Simulation summary

At the PET-OMat-S (machine-learned potential) level, Zr5Tl (space group #189) shows a min. optical phonon freq. at Γ (imag. as negative) of 73.94 1/cm.
According to r2SCAN+rVV10, LiVBr4 (space group P2/m) (spins parallel) has a max. atomic spin moment m_s of 1.831 μ_B.
At the TASK level, Li2AgAsSeS3 (space group #8) (under biaxial strain of +2.4% in the (100) plane) shows a computed E_g of 2.04 eV.
According to r2SCAN-L, W2Mo2CrC5 (space group #38) (under biaxial strain of -1.5% in the (001) plane) has a DOS within ~0.2 eV of E_F of 0.204 states/eV per atom.
According to rev-vdW-DF2, ordered Au2Te0.5Se2.5 (space group #87) (in the Ag4TeSe5 lattice) has a DOS within ~0.2 eV of E_F of 0.462 states/eV per atom.
According to AM05, Ca4Bi2O (space group I4/mmm) (+3% biaxial strain in the (100) plane) has an orientationally averaged effective hole mass (harmonic average) of 0.161 m_e.
At the MACE-MPA-0 (machine-learned potential) level, CdSr2O3 (space group #12) shows an E_f of -2.29 eV per atom.
According to GW (G0W0 from r2SCAN), GeI3 (space group #148) ((10-10)-plane biaxial strain: +3%, cell clamped out of plane) has a computed minimum direct band gap of 4.178 eV.
According to r2SCAN+D4+SOC, CTe2 (space group Pnma) (remark: doubtful: it includes the strain energy of another functional's geometry) has an E_f of 1.13 eV per atom.
According to MS-PBEl, CaScMg4Cu4 (space group #2) has a computed E_g of 0.00 eV.
At the rVV10 level, C22H12S2 (space group #4) (external pressure of 2 GPa) shows an electron effective mass m* of 1.60 m_e.
According to HSE06+D3(BJ), C14H10N2 (space group #14) (remark: doubtful: it includes the strain energy of another functional's geometry) has an E_f of -0.01 eV per atom.
At the DFT-PBEsol level, Mg2Ru3O8 (space group C2/m) shows an E_f of -1.49 eV per atom.
At the PET-OMat-S (machine-learned potential) level, TaNb5C6 (space group #155) (remark: doubtful: the cells may differ in a second way, such as a distortion that only some of them made, so their differences needn't come from the stated change) shows an E_f of -0.39 eV per atom.
At the PET-MAD-S 1.6 (machine-learned potential) level, Fr4CaP2 (space group #166) shows a bulk modulus of 14 GPa.
At the DFT (r2SCAN) level, Sc2GeO4 (space group #227) shows an electron effective mass m* of 1.02 m_e.
At the DFT (r2SCAN) level, AlBNP (space group #156) shows an average volume per atom of 11.4 Å³ per atom.
At the DFT (LDA) level, ordered Hf2.5Zr0.5GaO (space group #38) shows a computed E_g of 0.00 eV.
According to DFT (LDA), ordered NbMo0.5W0.5S3Se (space group #1) (under biaxial strain of -2% in the (001) plane) has a DOS within ~0.4 eV of E_F of 0.488 states/eV per atom.
According to DFT-PBEsol, Ca3MgZn2N2Sb2 (space group #6) (in the Ca3MgZn2N2As2 lattice) has a DOS within ~0.2 eV of E_F of 0.129 states/eV per atom.
According to DFT (r2SCAN), BaIrGeO6 (space group P312) (+2% biaxial strain in the (0001) plane) has a (0001) out-of-plane strain of -1.879 %.
At the PET-OMat-S (machine-learned potential) level, Y4As3Bi (space group Cmmm) (remark: without LO-TO splitting) shows a highest Γ-point phonon frequency of 197 1/cm.
According to WC, InAl5P2As4 (space group #8) has a computed E_g of 1.16 eV.
At the r2SCAN+rVV10 level, W2CrS4Se2 (space group #156) shows an a-axis lattice constant of 3.179 angstrom, a lattice constant c of 19.47 angstrom, a crystallographic density D_x of 6.875 g/cc and a mean NN distance of 2.410 angstrom.
At the hybrid DFT (HSE06) level, K3TaSeTe3 (space group #160) (-1% uniaxial deformation along [0001]) shows a computed minimum direct band gap of 2.074 eV and an orientationally averaged effective hole mass (harmonic average) of 0.707 m_e.
At the DFT (r2SCAN) level, NiSi (space group #59) (+1.8% [010]/[100] shear strain) shows a mean NN distance of 2.333 angstrom, a smallest first-neighbour distance of silicon of 2.333 angstrom and a longest Si–neighbour distance in the first coordination sphere of 2.391 angstrom.
According to SevenNet-0 (machine-learned potential), In4GaAs4Bi (space group #160) has an E_f of -0.18 eV per atom.
At the HSEsol level, Ni3In (space group P63/mmc) shows a DOS within ~0.2 eV of E_F of 0.380 states/eV per atom, a spin polarization near E_F of -29.32 % and a max. atomic spin moment m_s of 0.628 μ_B.
According to MS-PBEl, CaAuGa (space group #62) has a DOS within ~0.4 eV of E_F of 0.461 states/eV per atom.
According to MACE-MPA-0 (machine-learned potential), LaSc3As4S4 (space group #6) has a Hill shear modulus of 32.97 GPa, a Young's modulus E in the Hill approximation of 80.74 GPa, a Poisson's ratio (Voigt–Reuss–Hill average) of 0.224, a longitudinal sound speed in the polycrystalline material of 4.583 km/s, an aggregate shear-wave velocity V_S of 2.732 km/s and an elastic-constant Debye temperature T_D of 321.4 K.
At the BEEF-vdW level, Nb8CuNi3Al12 (space group #166) shows an E_f of -0.49 eV per atom.
According to DFT-PBEsol, CoCuAl2 (space group #139) has a DOS within ~0.2 eV of E_F of 0.478 states/eV per atom.